DFT results

Calculations on Bi2PtSe2 (R-3m) with r2SCAN+D3 yield a calculated density of 10.21 g/cm3, an energy relative to competing phases of 248 meV atom⁻¹ and an electronic DOS g(E_F) of 0.27 per eV per atom. With r2SCAN, we obtain for YAu2Al2 (I4/mmm, #139) a calculated density of 9.07 g/cm3, an energy relative to competing phases of 6 meV atom⁻¹, a cohesive energy per atom of 4.40 eV/atom and an electronic DOS g(E_F) of 0.43 per eV per atom. Calculations on NaCa2IO6 (R-3, #148) with r2SCAN yield a calculated density of 4.22 g/cm3, an energy relative to competing phases of 33 meV atom⁻¹ and a cohesive energy per atom of 4.30 eV/atom. Calculations on RuRhSb2 (P21, #4) with r2SCAN+rVV10 yield a calculated density of 10.46 g/cm3, an energy relative to competing phases of 277 meV atom⁻¹, a cohesive energy per atom of 4.65 eV/atom and an electronic DOS g(E_F) of 0.80 per eV per atom. Calculations on Tc2FeP4 (Cm, #8) with r2SCAN yield a calculated density of 6.49 g/cm3, a cohesive energy per atom of 4.87 eV/atom and an electronic DOS g(E_F) of 0.36 per eV per atom. Calculations on KAsSe2 (Ama2, #40) with r2SCAN+rVV10 yield a calculated density of 3.38 g/cm3, an energy relative to competing phases of 36 meV atom⁻¹ and a cohesive energy per atom of 3.02 eV/atom. Calculations on LaOsI (P-3m1, #164) with r2SCAN+rVV10 yield a calculated density of 7.98 g/cm3, an energy relative to competing phases of 56 meV atom⁻¹, a cohesive energy per atom of 5.66 eV/atom and an electronic DOS g(E_F) of 0.43 per eV per atom. Experiment gives As2O5 (P212121) a cohesive energy of 4.0329 eV per atom (0 K). Experiment gives As2O5 (phase not stated) a density of 4.32 g/cm³ (amorphous powder). With r2SCAN, we obtain for As2O5 (P212121, #19) a calculated density of 4.45 g/cm3, an energy relative to competing phases of -144 meV atom⁻¹ and a cohesive energy per atom of 4.06 eV/atom.